DFT results

Crystal, Symmetry, Case, Functional, Remark, Result
4H-SiC(11-20)/SiO2 interface structure, -, Si atom (bonded to 3 O at 1.61 to 1.72 Å and 1 C at 1.79 Å; 3.0 Å from the defect's centre; 0.4 Å into the amorphous SiO2 from the interface) at Si on C's site (charge +2; 2.6 Å into the 4H-SiC from the interface) in a stack, PBEsol ΔSCF on HSE06 geometries, atoms' shifts narrowly missed their lab check; one small model of the interface; includes a wider rearrangement of the stack; atoms move off their sites; the frozen core made Si's shifts 12% too large in test molecules; not converged with the cell's size, core-level Si 2p binding-energy shift (relative to the same atom without the defect) 3.08 eV; initial-state part of the Si 2p shift (relative to the same atom without the defect) 2.63 eV
β-Si3N4(0001) termination carrying 6.0 OH + 6.0 NH per nm², -, "C atom (in C11H24N3Zr; bonded to 3 H and N; one of 6 alike) of reacted ZrCp(NMe2)3 (turned into C11H24N3Zr (with H from the slab, on O)), adsorption density 0.67 nm⁻²", r2SCAN+rVV10, "the surface is metastable, as it has a lower form; other products may be lower", shortest bond length C-H 1.09 Å; longest bond length C-H 1.10 Å; bond length C-N 1.45 Å; height above the adsorbate-free surface's top heavy atom 4.9 Å
tungsten substituted for scandium at the coincidence-site-lattice (CSL) interface of Al3Sc(111) and Ti(0001), -, "interfacial solute density of one atom per 0.87 nm², 1:4 surface cells in coincidence at 0°, titanium layer strained by -1.6% and -1.6%", r2SCAN meta-GGA, "not checked against measurements; an idealized interface, with no sites tried inside the Ti", segregation energy from a substitutional site in bulk Al3Sc (negative if bound) (most stable site) -1.19 eV
InGaZnO4, P2/m, "vacancy–hydrogen defect pair (V_In–H_i), ordered cation arrangement, at the In site with 6 O nearest neighbours, mean distance 2.19 Å, net magnetization 1 μB in charge state -1 and 0 μB in charge state -2", HISS, such values missed their lab check, emission width at 0 K (electron capture at charge -1) 0.53 eV